DFT results

Compound, Symmetry, Method, net magnetic moment μ [μ_B/atom]
sodium zinc aluminum telluride NaZn₂AlTe₄, I4̄2m, r2SCAN+rVV10, 0.0